## ordered ZnSe0.4Te0.6 [I-4m2]
DFT (LDA) results
V/N: 25.1 Å^3/atom

## Hf2CSi [Pmmn], 3 GPa
DFT (LDA) results
V/N: 14.8 Å^3/atom

## GdPtHgZn [F-43m]
PBEsol+U results
V/N: 19.4 Å^3/atom

## ordered Hf0.25Zr0.75O2 [R-3m], 7.5 GPa
PET-OMat-S (machine-learned potential) results
V/N: 10.8 Å^3/atom